At the PET-MAD corrected by r2SCAN level, La$_{2}$O$_{6}$S in C2/c, No. 15 shows a linear thermal expansivity α averaged over 300–1200 K in molecular dynamics with a DFT-corrected ML force field of 14.9 10⁻⁶/K, an absolute value of the average linear CTE (300–1200 K) of 14.9 10⁻⁶/K and a difference between the largest and smallest axial thermal expansion coefficients over 300–1200 K from molecular dynamics with a DFT-corrected potential of 6.7 10⁻⁶/K.

At the PET-MAD corrected by r2SCAN level, TaCuO$_{3}$ in C2/m, No. 12 shows a linear thermal expansivity α averaged over 300–1200 K in molecular dynamics with a DFT-corrected ML force field of 6.1 10⁻⁶/K, an absolute value of the average linear CTE (300–1200 K) of 6.1 10⁻⁶/K and a difference between the largest and smallest axial thermal expansion coefficients over 300–1200 K from molecular dynamics with a DFT-corrected potential of 15.9 10⁻⁶/K.

According to PET-MAD corrected by r2SCAN, lambda-Ta$_{2}$O$_{5}$ in Pbam, No. 55 (temperature: 1200) has a linear thermal expansivity α averaged over 300–1200 K in molecular dynamics with a DFT-corrected ML force field of 5.9 10⁻⁶/K, a difference between the largest and smallest axial thermal expansion coefficients over 300–1200 K from molecular dynamics with a DFT-corrected potential of 4.8 10⁻⁶/K and an absolute value of the average linear CTE (300–1200 K) of 5.9 10⁻⁶/K.

According to PET-MAD corrected by r2SCAN, by classical dynamics, zircon-type VLaO$_{4}$ (temperature: 1200) has a linear thermal expansivity α averaged over 300–1200 K in molecular dynamics with a DFT-corrected ML force field of 5.6 10⁻⁶/K.